Computed values

Crystal, Space group, System, Functional, Remark, Result
Rh7Ru, Fm-3m, -, r²SCAN, -, density of electronic states g(E) within roughly 0.4 eV on either side of the Fermi level 1.268 states/eV per atom
Al2Pd, Fm-3m, "Pb_Al, 1 of 32 replaced", rev-vdW-DF2, doubtful: it includes the strain energy of another functional's geometry, substitution energy E_sub 1.54 eV
Ge3NiPt5(0 1 0) surface, Amm2, 5.8 Å slab, r²SCAN, -, electron work function 5.08 eV
Fe3GeTe2, P63/mmc, -, r2SCAN+rVV10, -, calculated electronic band gap 0.00 eV